| crystal | space group | functional | remark | ΔH_f [eV atom⁻¹] |
|---|---|---|---|---|
| PdCu2Sn2 | P-6m2 | optB88-vdW | doubtful: it includes the strain energy of another functional's geometry | -0.01 |